crystal; space group; system; theory; remark; result
ordered Hf₀.₅Zr₀.₅O₂; Pc; yttrium-scandium pair (Y(Zr)–Sc(Hf)), polar orthorhombic polymorph, (001) planes occupied alternately by hafnium and zirconium, defect with net charge -1, electron spin 1/2 and symmetry close to C1; PBEsol on HSE06 geometries; this charge is never the stable one; "total spin population on the Hf atoms -0.01 electrons; total spin population on the O atoms 1.03 electrons; total spin population on the Sc atoms -0.01 electrons; total spin population on the Y atoms 0.00 electrons; total spin population on the Zr atoms -0.01 electrons"
monoclinic hafnium(IV) oxide; -; vacancy-sulfur pair (V(O)–S(O)), +1 charge state, spin-1/2, at O sites with 3 and 3 Hf neighbors at average distances of 2.08 and 2.08 Å respectively, near-C1 symmetry; HSE06; -; "total spin population on the Hf atoms 0.62 electrons; total spin population on the O atoms 0.30 electrons; total spin population on the S atoms 0.08 electrons"